According to r2SCAN, N on Ge's site in diamond-cubic Ge (Fd-3m) (at the measured lattice, charge -1, C3v symmetry, local vibrational mode: the only one, 2-fold degenerate) (remark: may depend on the cell's size and k-points) has a share of the mode's kinetic energy (on the defect's N) of 0.92, a share of the mode's kinetic energy (on a Ge 1.95 Å from the defect's N, the highest in share of 3 such) of 0.03, a share of the mode's kinetic energy (on a Ge 1.95 Å from the defect's N, the 2nd highest in share of 3 such) of 0.03 and a share of the mode's kinetic energy (on a Ge 1.95 Å from the defect's N, the 3rd highest in share of 3 such) of 0.03. According to r2SCAN, a Ga atom (bonded to 5 O; 3.48 Å from the defect) at an O vacancy (charge +2; the missing O was bonded to 1 In and 2 Ga; nearest metals Ga at 1.7 Å, Ga at 1.9 Å, In at 2.2 Å, In at 3.2 Å and Ga at 3.5 Å) in amorphous indium gallium oxide with an atomic In:Ga ratio of 1:2 (remark: such values missed their lab check; a learned potential made the glass; the sign means little, as η is near 1) has a quadrupole coupling C_Q of ⁷¹Ga of -8.0 MHz and a field-gradient asymmetry η of 0.93. According to r2SCAN-D4//PBE0-D3(BJ), the gas-phase reaction ZnMe(tBu) → ZnHMe + Me2C=CH2 (remark: not checked against measurements) has a reaction enthalpy at 298 K of 71.0 kJ/mol. At the PBEsol on rescaled r2SCAN geometries level, the V_Nb–H complex in Al3 Nb1 (I4/mmm) (H coordination: 4 Al, incl. E_f(V_Nb) vs. elemental Nb, H source: H2 gas) (remark: not checked against measurements) shows a solution energy (without zero-point energy) of 2.65 eV and a solution energy (with zero-point energy from r2SCAN) of 2.64 eV. At the HSE06 on r2SCAN geometries level, Ru migration by the interstitial mechanism in Ta2N (P-31m) (remark: not checked against measurements; a lower, disordered structure isn't counted; a hybrid on so coarse a k-mesh is unreliable in a metal) shows a migration barrier (within the (001) plane) of 0.72 eV. According to HSE06, a Hf atom (bonded to 8 O at 2.00 to 2.73 Å; 2.8 Å from the defect's centre; 2.9 Å into the amorphous HfO2 from the interface) at interstitial H (charge +1; 2.2 Å into the amorphous HfO2 from the interface) in a stack of (001)Si/HfO2 structure (remark: one small model of the interface) has an intrinsic-atomic-orbital (IAO) charge of Hf (ground state) of 1.56 e. According to LAK on r2SCAN geometries, an O atom (bonded to 1 Ga and 2 Zn; 3.17 Å from the defect) at an O vacancy holding one H (charge -1; as H on metal; the missing O was bonded to 1 In, 1 Ga and 2 Zn; nearest metals Ga at 1.5 Å, Zn at 1.9 Å, Zn at 2.6 Å, In at 2.7 Å and Ga at 3.6 Å) in amorphous mixed oxide of indium, gallium and zinc in the atomic proportions 1:3:2 (remark: such values missed their lab check; a learned potential made the glass; it may ionize in a larger cell; metals trap two of the electrons, and in HSE06 such forms are almost never as stable as charge +1) has a quadrupole coupling C_Q of ¹⁷O of 3.78 MHz. At the r2SCAN+rVV10 level, HfCl4 on clean C54-TiSi2(001) (non-dissociative adsorption, θ = 0.64 nm⁻²) (remark: not checked against measurements; partly dissociated, with a bond stretched by over 18%; the thin slab distorts; the surface is metastable, as it has a lower form) shows an adsorption energy (negative if bound) of -3.50 eV.